When a free-standing rock-salt (Fm-3m) MgO(100) slab with 6 cation layers (nothing adsorbed on either face) is calculated with r2SCAN+rVV10 (remark: not checked against measurements), the mean bond length of O bound to 5 cations (at the surface) is 2.10 Å and the mean Bader charge of O bound to 5 cations (at the surface) is -1.68 e.